Ba2ZrHfO6 (Fm-3m) by AM05 => calculated E_gap 3.28 eV
Br3Cs2Ge2I3 (Cm, monoclinic), biaxially strained by -3.6% in the (001) plane, cell otherwise fixed by DFT (LDA) => calculated E_gap 0.17 eV